Computed values

Task: estimate the r2SCAN+rVV10 result for RuSiO6 (P-1).
Answer: E_f -1.6 eV atom⁻¹

Task: estimate the r2SCAN result for Mg3WN4 (Pmn21).
Answer: E_f -1.1 eV atom⁻¹